Calculated properties

Task: estimate the r2SCAN+rVV10 result for CoCp2 adsorbed on Ir(111), with a quarter layer of O in fcc hollows (2×2) (adsorbed without dissociation, 0.98/nm²).
Answer: shortest bond from adsorbate C to surface Ir 2.65 Å, largest change in Co-C bond length on adsorption -0.095 Å and largest change in C-C bond length on adsorption 0.024 Å